CsCuO [Cmcm] by DFT (r2SCAN) => D_calc 4.51 g/cm3, E_compound − E_competing phases -59 meV per atom, E_coh per atom 3.54 eV atom⁻¹
H3AsO4 [P1], no spin by r2SCAN+rVV10 => D_calc 3.41 g/cm3, E_coh per atom 3.82 eV atom⁻¹
Mn₂O₉Rb₂Se₂ [R3m] by PBE+U => D_calc 4.13 g/cm3
Ge₂MgO₆Pb [C2/c] by r2SCAN+rVV10 => D_calc 6.22 g/cm3, E_compound − E_competing phases -1 meV per atom, E_coh per atom 5.06 eV atom⁻¹
La3TiP5 [P63/mcm] by DFT (r2SCAN) => D_calc 5.31 g/cm3, E_compound − E_competing phases 89 meV per atom, E_coh per atom 5.15 eV atom⁻¹, DOS at the Fermi level 0.24 per eV per atom
KTaO3 [Pm-3m] by DFT (r2SCAN) => D_calc 7.01 g/cm3, E_compound − E_competing phases -97 meV per atom, E_coh per atom 6.39 eV atom⁻¹; vs expt.: density = 7.013 g/cm³ (perovskite type, X-ray cell volume)
Li₂Pt [Fm3̄m] by DFT (PBE) => D_calc 6.60 g/cm3, E_compound − E_competing phases 312 meV per atom, E_coh per atom 3.15 eV atom⁻¹
AgH₂K [I4/mcm] by r2SCAN+rVV10 => D_calc 3.77 g/cm3, E_compound − E_competing phases 46 meV per atom, E_coh per atom 2.30 eV atom⁻¹
Cl₆Cs₂SbTl [Fm3̄m] by DFT (r2SCAN) => D_calc 3.69 g/cm3, E_compound − E_competing phases 17 meV per atom, E_coh per atom 2.98 eV atom⁻¹
MgAl2S4 [I-42d] by DFT (r2SCAN) => D_calc 2.36 g/cm3, E_compound − E_competing phases 56 meV per atom, E_coh per atom 4.30 eV atom⁻¹
Ag₄La₃Sn₄ [Immm] by DFT (r2SCAN) => D_calc 7.87 g/cm3, E_compound − E_competing phases -36 meV per atom, E_coh per atom 3.95 eV atom⁻¹, DOS at the Fermi level 0.25 per eV per atom
NaO₂Tm [R3̄m] by DFT (r2SCAN) => D_calc 7.07 g/cm3, E_compound − E_competing phases -132 meV per atom
AsBaGeZn₂ [I4mm] by r2SCAN+rVV10 => D_calc 6.10 g/cm3, E_compound − E_competing phases 99 meV per atom, E_coh per atom 3.10 eV atom⁻¹, DOS at the Fermi level 0.28 per eV per atom
MgCo6B6 [Cmmm] by DFT (r2SCAN) => D_calc 6.62 g/cm3, E_compound − E_competing phases 38 meV per atom, E_coh per atom 5.40 eV atom⁻¹, DOS at the Fermi level 0.27 per eV per atom
CrLiO₂ [I4₁/amd] by r2SCAN+U => D_calc 4.44 g/cm3, E_compound − E_competing phases 35 meV per atom
Ni3B4As4 [P-43m] by DFT (PBE) => D_calc 6.28 g/cm3, E_compound − E_competing phases 688 meV per atom, E_coh per atom 4.20 eV atom⁻¹, DOS at the Fermi level 0.39 per eV per atom